HSE06-D3(BJ)//r2SCAN+rVV10 run on α-cristobalite SiO2(101) with an F coverage of 4.9 nm⁻², ligand transfer F* + SOCl2 → Cl* + SOFCl, which hands Cl to a top Si atom (originally bonded to 3 O and 1 F), 1.63 nm² surface cell (remark: r2SCAN+rVV10 missed its lab check on barriers) finished: barrier height measured from the adsorbed state = 2.54 eV, transition-state energy vs. reactants at infinite separation = 2.18 eV, reverse reaction barrier with the products still adsorbed = 1.98 eV, overall activation energy with desorption included, taken as the largest climb from any state to a later one = 2.54 eV